First-principles data

Calculations on ZnRbAs (space group P63/mmc, No. 194) with PET-MAD-S 1.6+D3(BJ) (machine-learned potential) yield an average volume per atom of 27.6 Å3/atom. With PET-MAD-S 1.6 (machine-learned potential), we obtain for MoWAg2CuAl3 (space group Pm) (2 + 2 superlattice) a bulk modulus K of 159 GPa. Calculations on PtCsFrH2 (space group I4mm, No. 107) ((3,3) superlattice) with vdW-DF2 yield an effective mass of electrons of 0.40 m0. Calculations on InCuSeS (space group Pmm2, No. 25) ((1,1) superlattice) with GGA-PBEsol yield a θ_D^el of 252.1 K.